Simulation summary

ZrNbSn (I4/mmm) | r2SCAN meta-GGA | cell volume per atom: 21.2 Å^3/atom
S incorporated into Al18Ga28In2N48 | HSE (32% exact exchange) | mixing energy with respect to the strain-free binaries: 29 meV per cation
GaAsO4 (P2_1/c, no. 14) | r2SCAN meta-GGA | magnetic moment: 0.00 μB per atom
Pb2BI7 (P1, no. 1), H_i | r²SCAN+rVV10, against HSE06's band edges | position of the defect's donor level below E_CBM: 1.54 eV | H_i acceptor level above the VBM: 1.72 eV | energy separation between the deepest defect level and the nearest band edge: 1.54 eV
Mg2EuN2 (P-3m1, no. 164) | DFT (PBEsol) | Hubbard-I f-to-conduction-band excitation energy: 0.6 eV
AlNiAc (P-62m, no. 189) | r2SCAN meta-GGA | calculated VBM–CBM gap: 0.00 eV
HfO2: the (−111) surface of monoclinic HfO2 with 3 F and 3 H added, structure bc4e15 | PBEsol | relative energy (starting structure = 0): -1.24 eV
tetragonal BiOCl (P4/nmm) | the study of doping limits (r²SCAN+rVV10, against HSE06's band edges) | p-type doping limit relative to the valence band maximum: 0.98 eV | n-type doping limit below the conduction band minimum: 0.23 eV
CuYCaCl6 (P312, no. 149) | r²SCAN+rVV10 | magnetic moment: 0.00 μB per atom
InCsSiF6 (F-43m, no. 216) | r2SCAN meta-GGA | magnetic moment: 0.00 μB per atom
LiNi2Ga (Fm-3m) | r2SCAN meta-GGA | maximum local magnetic moment: 0.20 Bohr magnetons | saturation magnetic polarisation J_s: 0.09 T | unsigned degree of spin polarisation at E_F: 38 % | energy gain of the FM state over the most stable alternative spin configuration: 6 meV per magnetic atom
(001) SnRh surface (Pnma, no. 62) | learned potential, on a structure that it relaxed and DFT didn't | MLIP adsorption energy of H (MLIP-relaxed structure, no DFT relaxation): -0.60 eV | MLIP adsorption energy of O (MLIP-relaxed structure, no DFT relaxation): 1.74 eV | adsorption energy of H relative to that of O from a machine-learned potential, on a structure relaxed with that potential rather than DFT: -2.34 eV
GaSb system | golden rule with model ε(q) on k·p from HSE with spin-orbit coupling, exact exchange interpolated by composition | log10(direct Auger coefficient C_n): -30.83 cm⁶/s
Bi3Tl3Ca2 (Pmmm, no. 47) | r²SCAN+rVV10 | cell volume per atom: 29.4 Å^3/atom
SnS–SnSe alloy (30% SnSe) doped with Na to 10^18.4 cm⁻³ and grown at 300 °C at anion share 1 | HSE (33% exact exchange) | acceptor depth: 0.00188 eV
(101) PdCs2I2Cl4 surface (I4/mmm, no. 139) | r²SCAN+rVV10 | surface formation energy: 0.23 J/m2
(01-1) NbHgO3 surface (P-1, no. 2) | r²SCAN+rVV10 | semilocal EA: 5.33 eV | semilocal IP: 8.00 eV
AlSrH4Cl (P-1, no. 2) | PBEsol ΔSCF estimate, scaled to measurement | predicted lowest Ce³⁺ 4f → 5d excitation energy: 3.15 eV
H in Ir with 50 ppm Ti at 555 °C and −1.5 GPa | DFT (PBE) (remark: positive pressure is hydrostatic tension) | migration barrier: 0.464 eV | binding energy E_b of the trap site: 0.145 eV
WS2, doped with 10^20.67 cm⁻³ Ta, grown at 1100 °C with anion share 0.9 | r²SCAN | common logarithm of the number of holes per cubic centimeter: 20.67 | acceptor depth: 0.110 eV | dopant supersaturation: -0.0825 eV
SnLi6Ge2O9 (C2/m, no. 12) | HSE06, on the structure from r²SCAN, of the electrons alone, at long wavelengths | refractive index n (HSE06): 1.807 | HSE06 birefringence: 0.109
WZnS4 (I-4, no. 82) | r²SCAN+rVV10 | ΔH_f: -0.54 eV per atom
(10-11) Pa2O5 surface (R-3m, no. 166) | DFT (PBE) | E_vac − E_VBM: 6.81 eV
Sn2GaAuBa4 (Amm2, no. 38) | r²SCAN+rVV10 | theoretical density: 5.96 g/cm³ | signed distance to the hull of all other phases (positive above): 98 meV per atom | cohesive energy: 3.53 eV per atom | density of states at the Fermi level: 0.74 per eV per atom